At the DFT-LDA level, Gd-doped layered hexagonal AlN (33.3% of cation sites, layers held flat) (wz (0001) in-plane lattice, ε∥ = +2%, 1 SQS, Al32Gd16N48) (remark: not checked against measurements) shows a relative energy with respect to the wurtzite film of 253.2 meV per formula unit.

At the r2SCAN meta-GGA level, La-doped layered hexagonal GaN (8.33% of cation sites, layers held flat) (wz (0001) in-plane lattice, ε∥ = +2%, 1 SQS, Ga44La4N48) (remark: not checked against measurements) shows a relative energy with respect to the wurtzite film of 427.8 meV per formula unit.

At the HSE06 on r²SCAN+rVV10 geometries level, In-doped layered hexagonal AlN (16.7% of cation sites, layers held flat) (wz (0001) in-plane lattice, ε∥ = -2%, 1 SQS, Al40In8N48) (remark: not checked against measurements) shows a relative energy with respect to the wurtzite film of 654.7 meV per formula unit.

At the r2SCAN meta-GGA level, Sc-doped layered hexagonal AlN (27.1% of cation sites, layers held flat) (wz (0001) in-plane lattice, ε∥ = +1%, 1 SQS, Al35Sc13N48) (remark: not checked against measurements) shows a relative energy with respect to the wurtzite film of 216.9 meV per formula unit.